Simulation summary

a PdCoO2/zinc selenide (110) Schottky junction was studied in r2SCAN with HSE06 band edges (remark: this method failed a lab check: a barrier's change between two contacts on one III–V crystal; this method failed a lab check: a barrier's change between two nitrides or other such compounds on Si or Ge), where its electron barrier equals 1.57 eV and its hole barrier equals 0.72 eV. an orthorhombic TaNi3(100)/orthorhombic SrCaSi(100) stack was studied in r2SCAN+rVV10 with HSE06 band edges (remark: this method failed a lab check: a barrier's change between two metals on one substrate), where its electron barrier equals 0.48 eV and its hole barrier equals 0.37 eV.